I2Pb, sheet, -0.5% biaxial strain in its plane; WC; CBM effective mass 0.25 m0
C16H12S2 [P2_1, No. 4]; LDA (remark: doubtful); CBM effective mass 5.98 m0
B2BaGa2O7 [Cmcm, No. 63]; r2SCAN; CBM effective mass 0.44 m0
LuInO3 [R3c]; HSE06; CBM effective mass 0.33 m0
AuNaO2 [Cmcm, No. 63], +2% uniaxial strain along [010]; PBEsol; CBM effective mass 0.72 m0
spinel ZnGa2O4 [Fd-3m], +0.5% biaxial strain in the (001) plane; HSE06; CBM effective mass 0.27 m0
O6Sr2TiZr [Fm-3m, No. 225]; r2SCAN; CBM effective mass 0.64 m0
Ca2ClN [R-3m, No. 166]; vdW-DF2; CBM effective mass 0.72 m0
Tl2TeO4 [I4/mmm]; PBEsol; CBM effective mass 0.68 m0
Br5K2Na3 [C2/m, No. 12]; SCAN; CBM effective mass 0.37 m0
BaS4Ti [C2/c, No. 15]; PBEsol (remark: doubtful); CBM effective mass 2.39 m0
Rb3NbO4 [I-42m], +4.5% biaxial strain in the (100) plane, other dimensions held; vdW-DF-C09; CBM effective mass 0.58 m0
NaSnCl3 [Pm]; r2SCAN; CBM effective mass 0.88 m0
Pb2SSe [R3m, No. 160]; optPBE-vdW; CBM effective mass 0.31 m0
Ho2CN2O2 [P-3m1], at 5 GPa; HSE06; CBM effective mass 0.68 m0
Li3S3Sb [R-3, No. 148], +1% biaxial strain in the (0001) plane; PBEsol; CBM effective mass 0.79 m0
MgS2Sr [Pmmn, No. 59]; PBEsol; CBM effective mass 0.48 m0
C6CoCs2N6Na [Fm-3m, No. 225]; PBEsol (remark: doubtful); CBM effective mass 6.16 m0
Al4As3Sb [P-4m2]; r2SCAN (remark: doubtful); CBM effective mass 0.25 m0
Hg3Mg5S7Se [P3m1, No. 156], +1% biaxial strain in the (0001) plane; PBEsol; CBM effective mass 0.13 m0
Re2AlGaSi2 [I-4m2]; TASK; CBM effective mass 0.49 m0
I7Nb3Te [P3m1, No. 156], +1.6% uniaxial strain along [11-20], other dimensions held; r2SCAN+D3(BJ); CBM effective mass 0.98 m0
Cd2HgSSe2 [Cm, No. 8]; SCAN; CBM effective mass 0.05 m0
B2CO [I-42d, No. 122]; mBEEF; CBM effective mass 0.44 m0